Simulation summary

With HISS+SOC, we obtain for PbLaS₂F (P4/nmm) a volume of 24.1 Å³ per atom.

With HSE06, we obtain for Au₂ZnSiS₄ (Pmn2₁) a calculated smallest direct gap of 2.610 eV.